Calculated properties

Crystal; Space group; Method; Intensity reflection coefficient at 450 nm [%]; Intensity reflection coefficient at 550 nm [%]; Intensity reflection coefficient at 633 nm [%]; Intensity reflection coefficient at 650 nm [%]
orthorhombic NiZn2; #62; DFT-r2SCAN; 44; 53; 62; 63
Sn3Ge2Te6; R-3m; r2SCAN+rVV10; 61; 66; 62; 61
orthorhombic La2IrPd; #38; DFT-r2SCAN; 53; 54; 55; 54
orthorhombic Y2As; #62; r2SCAN+rVV10; 38; 33; 41; 41
monoclinic MgCu3P2; #12; DFT-r2SCAN; 43; 42; 41; 41
hexagonal Rh3Sb; #194; DFT-r2SCAN; 58; 67; 65; 64
rhombohedral Ca2RhAl; #160; r2SCAN+rVV10; 53; 50; 52; 52
orthorhombic Sc4Ni3Rh; #47; DFT-r2SCAN; 35; 33; 45; 48